Computed values

At the PBEsol level, a neutral Si vacancy defect in CoFe6Si (space group P4/mmm) (32 atoms per supercell, pure elements as reference) shows a formation energy E_f of 3.82 eV.
According to MACE-MPA-0 (machine-learned potential), Cd2SnCaO4 (space group Pmm2) has a volume per atom of 19.4 Å3/atom.
According to r2SCAN-L, Ga3RhY3Si2 (space group P-62m) (remark: doubtful: it includes the strain energy of another functional's geometry) has a formation energy from the elements of -0.79 eV atom⁻¹.
At the LAK level, Bi replacing Pb in Pb2AgClBr4 (space group C2/m) (1-in-6 replacement) shows a net spin magnetization integrated over the cell of 1 μ_B and a largest on-site spin moment of 0.617 μ_B.
According to r2SCAN, Ni8PtFeMn2 (space group Cm) has an average DOS within approximately ±0.4 eV of the Fermi level of 0.513 states/eV per atom, a spin polarization near the Fermi level of -35.47 % and a largest on-site spin moment of 3.693 μ_B.
At the r2SCAN level, Y replacing Ca in Co-åkermanite (CoCa2Si2O7) (1-in-8 replacement) shows a unit cell dimension a of 7.839 angstrom, a c-axis length of 4.977 angstrom, an average distance from the dopant site to its 8 nearest neighbors of 2.451 angstrom and a volume change per atom of 0.064 %.
At the rev-vdW-DF2 level, Pd replacing Pt in SnPtLaLi (space group F-43m) (1-in-8 replacement) shows a theoretical largest energy gap near the Fermi level of 0.565 eV and a theoretical E_LUMO − E_HOMO of 0.565 eV.
At the r2SCAN level, Ag replacing Mo in Mo2C (space group P-31m) (1-in-18 replacement) shows an average DOS within approximately ±0.4 eV of the Fermi level of 0.555 states/eV per atom.
At the HLE17 level, a sheet of CaI2 (space group R-3m) (1 layer) shows an EA of 3.79 eV.
According to PBEsol+DMFT, NiRhSi2 (space group P4mm) has a largest long-lived d-shell local moment in the paramagnetic state of 0.032 μ_B and a maximum short-time (τ = 0) d-shell moment of 1.137 μ_B.
According to r2SCAN, a neutral Ir-on-Zn antisite defect (next to 4 Ir and 8 Zn) in Zn5Au2Ir (space group C2/m) (32 atoms per supercell, pure elements as reference) has a formation energy E_f of -0.24 eV.
According to AM05, vanadium replacing Ti (site 1 of 2) in Al3Ti (space group I4/mmm) (25% V substitution) has an average DOS within approximately ±0.4 eV of the Fermi level of 0.440 states/eV per atom.
At the sX-LDA level, Zr2Hf3S4Se6 (space group Cm) shows a theoretical direct gap Eg,dir of 1.009 eV.
At the r2SCAN+D3(BJ) level, Bi substituting for Sn in FrSnTe3 (space group P-1) (1 in 6) shows a ΔE_sub of 0.84 eV.
According to vdW-DF3-opt1, a neutral Rh vacancy defect in Cu4RhCa (space group F-43m) (24-atom supercell) has an average DOS within approximately ±0.4 eV of the Fermi level of 0.414 states/eV per atom.
At the HSE06 level, ZnRuFeBa3O9 (space group P3m1) (remark: not the ground state) shows a magnetic moment per atom of 0.40 Bohr magnetons per atom.